Computed values

With RPBE, we obtain for the S-decorated Σ13 [001](320) symmetrical tilt boundary in fcc copper (with 1.45 solute atoms per square nanometre) (remark: the same calculation in r2SCAN missed its lab check) a min. E$_{seg}$, E(most stable segregation site) − E(most stable site in bulk Cu) of -0.74 eV.